Q: What does PBEsol give for Nd3Th4N7 in R3 (wavelength: 633, thickness: 10)?
A: The lowest of the three principal plasma energies is 4.76 eV, the principal plasma energy ratio ħω_p,mid/ħω_p,max is 1, the photon-energy span of the optically clear window above the lowest-lying plasmon mode is 0.00 eV, the reflectance (633 nm) is 15 %, the −ε1/ε2 at 633 nm is 0.00 and the perceptual lightness L* is 41.

Q: What does r2SCAN give for trigonal WO₂F in P3₁21, trigonal?
A: The lowest of the three principal plasma energies is 3.79 eV, the principal plasma energy ratio ħω_p,mid/ħω_p,max is 1, the flat-surface solar absorptance is 34 %, the visible light transmittance of a film 200 nm thick is 1 %, the −ε1/ε2 at 555 nm is 1.59 and the reflectance (555 nm) is 59 %.

Q: What does r2SCAN give for trigonal Cu₁₅Zn₈GeS₂₄ in P3m1, trigonal (wavelength: 555, thickness: 200)?
A: The lowest of the three principal plasma energies is 0.79 eV, the principal plasma energy ratio ħω_p,mid/ħω_p,max is 1, the photon-energy span of the optically clear window above the lowest-lying plasmon mode is 0.55 eV, the reflectance (555 nm) is 5 %, the −ε1/ε2 at 555 nm is 0.00 and the perceptual lightness L* is 32.

Q: What does r2SCAN give for tetragonal Cu₅NiGa₂S₈ in P-42m, tetragonal?
A: The lowest of the three principal plasma energies is 0.98 eV, the principal plasma energy ratio ħω_p,mid/ħω_p,max is 1, the flat-surface solar absorptance is 62 %, the visible light transmittance of a film 200 nm thick is 7 %, the −ε1/ε2 at 555 nm is 0.00 and the reflectance (555 nm) is 11 %.